Calculated properties

Compound, Symmetry, Case, Functional, Computed E_g [eV], experiment
Hf5 Sc1, "P-62m, #189", at 2 GPa, PBE, 0.0, -
Ga1 O7 Sc1 Si2, "C2, #5", at 5 GPa, PBEsol, 4.3, -
Nb2 O5, "Cmmm, #65", -, PBE0@PBE, 4.1, Nb2 O5 (phase not stated): band gap 3.4 eV (n-type)
Co2 Fe1 Pd1, "I4/mmm, #139", "+2.4% biaxial strain parallel to (001), zero out-of-plane strain", WC, 0.0, -
GeMgO2, P21/m, -, PBE+D3(BJ), 2.0, -
Na3As-type Na3Sb, -, at 8 GPa, PBE+D3(BJ), 1.3, "Na3Sb (hexagonal, Na3As type, P63/mmc): band gap 1.1 eV (n-type)"
In1 N6 Sc5, "P2/m, #10", -, r²SCAN, 1.0, -
Au6 In1 Sn1, "P4/mmm, #123", -, BLYP, 0.0, -